DFT results

Compound, System, Method, Remark, Result
amorphous In-Zn mixed oxide with a molar In-to-Zn ratio of 2:1, "O atom (bonded to 1 In and 3 Zn; to 2 In and 3 Zn without the defect; 3.25 Å from the defect) at an O vacancy (charge +2; the missing O was bonded to 1 In and 3 Zn; nearest metals Zn at 2.0 Å, Zn at 2.0 Å, Zn at 2.3 Å, In at 2.7 Å and In at 3.3 Å)", r2SCAN, "not checked against measurements; a learned potential made the glass; without the cell's charged background, about 0.2 eV higher per unit of positive charge; with the core hole its sign may differ", "O 1s binding energy shift in the initial-state approximation, relative to the O mean in the pristine film 0.29 eV; initial-state ΔBE(O 1s) vs. the same atom without the defect -0.06 eV"
an isolated pair of neutral Ar and Ru atoms, "lowest electronic state found, head-on collision, by centre-of-mass energy", scalar-relativistic Hartree-Fock, not checked against measurements, internuclear separation at closest approach for E = 1000 eV 0.564 Å; internuclear separation at closest approach for E = 3000 eV 0.3856 Å